We ran r²SCAN on Ag3 Pd1 Sn4 Sr2 (P4̄m2, #115) and found that its E_f is -0.4 eV atom⁻¹.

We ran r²SCAN on Rh1 Ti2 W1 (P4/mmm, #123) and found that its E_f is -0.5 eV atom⁻¹.

We ran r2SCAN+U on Ag1 Cl4 Li1 Mn1 (Imma, #74) and found that its E_f is -1.5 eV atom⁻¹.

When Au1 Cs1 S3 Si1 (C2/m, #12) is calculated with r2SCAN+rVV10, the E_f is -0.9 eV atom⁻¹.

We ran r²SCAN on As2 K4 O16 U3 (P2₁/c, #14) and found that its E_f is -2.6 eV atom⁻¹.

We ran r²SCAN on ordered Ta₁.₅Nb₁.₅Pd (C2/m, #12) and found that its E_f is -0.1 eV atom⁻¹.

We ran r²SCAN on In1 Li1 O4 Sn1 (Imma, #74) and found that its E_f is -1.9 eV atom⁻¹.

When ScZrCo4 (F-43m) is calculated with r²SCAN, the E_f is -0.2 eV atom⁻¹.